DFT results

elementary step C2* → 2C* on the (211) facet of Rh by rev-vdW-DF2 → C-C distance in the transition state (breaking bond) 1.93 Å, magnitude of the transition state's imaginary frequency (rigid slab) 499 cm-1, net Bader charge on the adsorbate in the transition state -0.76 e, zero-point correction to the forward barrier -0.06 eV
CH₂C(C)C(C)CO* dissociation into CH₂C(C)CC* and CO* on Ru(0001) by rev-vdW-DF2 → C-C distance in the transition state (breaking bond) 2.05 Å, magnitude of the transition state's imaginary frequency (rigid slab) 390 cm-1, net Bader charge on the adsorbate in the transition state -1.40 e, zero-point correction to the forward barrier -0.08 eV
C₂H₄* dissociation to 2 CH₂* on Mo(111) by rev-vdW-DF2 → C-C distance in the transition state (breaking bond) 2.16 Å, magnitude of the transition state's imaginary frequency (rigid slab) 384 cm-1, net Bader charge on the adsorbate in the transition state -1.15 e, zero-point correction to the forward barrier -0.12 eV